Formula & Symmetry & Case & Functional & Remark & Result \\
\hline
Cu & Fm-3m & free-standing 0.62 nm thick (111) film, 3 atomic layers, with 9 Cl atoms/nm² adsorbed in an ordered layer on the top face, 300 K, current along [10-1] & PBEsol on rescaled r2SCAN geometries & not checked against measurements; the adsorbed atoms are so close that they probably repel and overlap & ballistic conductance per width (Fermi level shifted by -0.2 eV) 7.21 G₀/nm; ballistic conductance per width (Fermi level shifted by -0.1 eV) 6.97 G₀/nm; ballistic conductance per width (Fermi level shifted by +0.1 eV) 7.65 G₀/nm; ballistic conductance per width (Fermi level shifted by +0.2 eV) 8.00 G₀/nm \\
amorphous Al2O3 with 7.2 OH per nm² & - & C atom (bonded to 2 H, C and Al; C-C 1.54 Å, C-Al 2.02 Å) of intact adsorbed AlEt3, coverage 0.90 per nm² & HSE06 ΔSCF on r2SCAN+rVV10 geometries & not checked against measurements; one small patch, and a learned potential made the glass; the surface is metastable, as it has a lower form & core-level C 1s binding-energy shift (relative to C bonded to 2 H, C and Al in gaseous AlEt3) -1.26 eV \\
CH3C(N)NC adsorbed on Al/Co-terminated CoAl(110) & - & - & rev-vdW-DF2 & the program warned about an electronic state & shortest bond from adsorbate C to surface Co 1.83 Å; shortest bond from adsorbate C to surface Al 2.31 Å; shortest bond from adsorbate N to surface Co 1.92 Å; shortest bond from adsorbate N to surface Al 2.01 Å; longest C-N bond length within the adsorbate 1.36 Å; C-C bond length within the adsorbate 1.49 Å \\
NbAl$_{3}$ & No. 139 & off-stoichiometric, +0.2 at.% Nb, Strukturbericht D0_22 & RPBE + dilute-defect thermodynamics & the same calculation in r2SCAN missed its lab check on diffusion in compounds; a lower path may exist & effective activation energy at 300 °C of diffusion by the Nb vacancy, formation plus migration (in the basal plane) 7.01 eV; effective activation energy at 300 °C of diffusion by the divacancy, formation plus migration (in the basal plane) 6.43 eV \\
(0001) surface of β-Si$_{3}$N$_{4}$ terminated by NH$_{2}$ (6.0 nm⁻²) and NH (6.0 nm⁻²) & - & etch step (*N)2(*NH)Si(SH) + H2O(g) → (*N)2Si(OH)(SH)···*NH2 (H2O adding across the Si-N back bond (to *NH)), simulation cell of 1.50 nm² & transition-state theory on RPBE//r2SCAN+rVV10 & r2SCAN+rVV10 missed its lab check on barriers & log10 of the rate of crossing the barrier in s⁻¹ (from the gas at 1 Torr, per free site, 25 °C) -33.0; log10 of the rate of crossing the barrier in s⁻¹ (from the gas at 1 Torr, per free site, 250 °C) -18.1; log10 of the rate of crossing the barrier in s⁻¹ (from the gas at 1 Torr, per free site, 600 °C) -10.2 \\
isolated neutral P–K atom pair & - & lowest state found, V(r)/(Z_1Z_2e²/4πε_0r) & scalar-relativistic r2SCAN & not checked against measurements & screening function (0.15 Å apart) 0.370; screening function (0.2 Å apart) 0.283; screening function (0.25 Å apart) 0.224; screening function (0.3 Å apart) 0.185; screening function (0.35 Å apart) 0.153; screening function (0.4 Å apart) 0.124 \\
near-interface Si dangling bond backed by three O, SiO$_{2}$ on Si$_{0.75}$Ge$_{0.25}$(001) strained to Si & - & 3.6 Å into the amorphous SiO2 from interface 2, total charge 0, reaction: Si-F + H2O → Si-OH + HF & r2SCAN + transition-state theory with a kT/h prefactor & one path at one site in one model; the products have a lower arrangement; not checked against measurements & log10 of the zero-point-corrected reverse rate per second (at 125 °C) 6.1; log10 of the zero-point-corrected reverse rate per second (at 400 °C) 9.1 \\
rock salt Al0.75Sc0.25N with Zn on 2.08% of the cation sites and O on 2.08% of the anion sites & - & stress-free, one quasi-random Al35Sc12ZnN47O cell & r2SCAN+rVV10 & this method missed its lab check & energy relative to the wurtzite phase 165.7 meV per formula unit \\
amorphous In-Ga-Zn oxide (In:Ga:Zn = 4:1:1) & - & O atom (bonded to 1 In, 1 Ga and 1 Zn; 1.96 Å from the defect) at interstitial H (charge +1; as a hydroxyl; nearest metals In at 2.4 Å, In at 2.6 Å, In at 2.7 Å, Zn at 2.7 Å and In at 3.1 Å) & DFT (r2SCAN) & such values missed their lab check; a learned potential made the glass & quadrupole coupling C_Q of ¹⁷O 4.58 MHz; field-gradient asymmetry η 0.82 \\
gas-phase dissociative electron attachment e⁻ + MgCl(NHMe) → MgCl⁻ + NHMe & - & - & ωB97M-V//ωB97X-D3(BJ) & not checked against measurements & thermochemical threshold energy at 0 K 1.55 eV \\
clean TiN (100) facet & - & bis(ethylcyclopentadienyl)ruthenium adsorbed on a full inhibitor layer of pyrrole (bound by pyrrole → C4H4N* + ½ H2; 3.9 per nm²), less one molecule per cell,, A = 1.78 nm² per cell & r2SCAN+rVV10 & not checked against measurements; the adsorbed precursor has a lower state, perhaps behind a barrier; the inhibitors move aside, over an unknown barrier & molecular adsorption energy (negative if bound) -1.13 eV \\
HfO$_{2}$:Zr in the polar orthorhombic phase at 25% cation substitution, the dopants filling adjacent (100) cation planes in turn & - & stress-free Hf$_{24}$Zr$_{8}$O$_{64}$ supercell, uniform ferroelectric switching through the tetragonal phase & DFT (PBEsol) & the same calculation in r2SCAN+rVV10 missed its lab check; real films switch at far lower fields & intrinsic coercive field from the path's steepest slope (forward) 16.4 MV/cm; intrinsic coercive field from the path's steepest slope (backward) 16.1 MV/cm \\